First-principles data

Crystal, Symmetry, Method, Result
NiFe5O8, C2/m, r2SCAN+U, shortest Fe–O bond length 1.88 Å; shortest Ni–O bond length 2.07 Å
cesium rubidium aluminum iodide CsRbAl₂I₈, R3̄, r2SCAN+rVV10, electron occupation of the 5p subshell per cesium atom 6.0; VBM-referenced center of mass of the occupied Cs 5p partial DOS -7.17 eV; electron occupation of the 4p subshell per rubidium atom 6.0; VBM-referenced center of mass of the occupied Rb 4p partial DOS -9.87 eV; electron occupation of the 3p subshell per aluminum atom 1.7; electron occupation of the 5p subshell per iodine atom 5.4
CsZnInAs2, C2/m, r2SCAN+rVV10 shifted to the HSE06 gap, calculated E_onset − Eg 0.14 eV; direct-transition absorption onset at α = 10 × 10⁴ cm⁻¹ 2.33 eV; optical absorption coefficient for vertical transitions at a wavelength of 589 nm 7.2 per μm; ideal solar cell efficiency for a 0.5 μm thick absorber with direct absorption only 28.3 %
Sr2LuWO6, C2/m, r2SCAN+U shifted to the HSE06 gap, n∞ 2.13; electronic part of the relative permittivity (εel) 4.55; refractive index n (λ = 589 nm) 2.22; long-wavelength birefringence 0.034; birefringence at a wavelength of 589 nm 0.055; direct-transition absorption onset at α = 1 × 10⁴ cm⁻¹ 2.82 eV